When the reaction Si-O + HBr → Si-Br + H-O of one molecule with one Si-O bond in Si<sub>32</sub>P<sub>4</sub>O<sub>74</sub> supercell representing PSG with Si/P = 8 (at one 1.63 Å bond picked for a low product, with the attacked Si bonded to 4 O, and the leaving O to 2 Si at an angle of 137° to the bond) is calculated with PBE0-D3(BJ) on r²SCAN+rVV10 geometries (remark: barely checked against measurements; the glass is a bond-switching model; probably about 0.2 eV too low, to judge by coupled cluster on molecules), the transition-state energy relative to the gas-phase molecule and pristine glass is 2.21 eV and the E<sub>TS</sub> − E(lowest state of the molecule beside the bond) is 2.68 eV.

When the reaction Ru(dmbd)(CO)3 → Ru(dmbd)(CO)2* + CO* (Ru(dmbd)(CO)3 = tricarbonyl(2,3-dimethylbutadiene)ruthenium) at a full inhibitor layer of aniline (bound by aniline → C6H6N* + ½ H2; 4.5 per nm²) on clean TiN(100) (1.78 nm² cell, gas at 10 Pa) is calculated with transition-state theory on rev-vdW-DF2//r²SCAN+rVV10 (remark: not checked against measurements; from a constrained structure, not a true saddle; its electronic state is in doubt; the inhibitors move aside, over an unknown barrier; with estimated vibrations), the Arrhenius activation energy of the reaction from the adsorbed state at 250 °C is 4.21 eV, the log10 of the rate constant from the adsorbed state in s⁻¹ at 250 °C is -28.7 and the log10 of the reaction probability per impingement at T = 250 °C is -44.7.